Computed values

With HISS, we obtain for In-site Fe with added H close to the a-HfO2/a-In2O3 interface (3.0 Å into the amorphous In2O3 from interface 1) (remark: one site in one model; a metastable level in HSE06; not checked against measurements) a +2/+1 CTL referenced to the VBM of amorphous In2O3 of 1.29 eV.